Computed values

Compound, System, Theory, Remark, Defect transition level (+1/0) above E_V of Al₀.₂₅Ga₀.₇₅N [eV], Defect transition level (0/-1) above E_V of Al₀.₂₅Ga₀.₇₅N [eV]
Al vacancy near the interface of Si₃N₄ on polar Al₀.₂₅Ga₀.₇₅N surfaces, "d = 1.4 Å from interface 2 into Al₀.₂₅Ga₀.₇₅N, (000-1) N-face of Al₀.₂₅Ga₀.₇₅N abutting Si₃N₄, NN: 4 N", HISS, one site in one model; a metastable level in HSE06; includes a wider rearrangement of the stack; a broken-symmetry spin state; the same calculation in HSE06 missed its lab check, 2.46, 2.30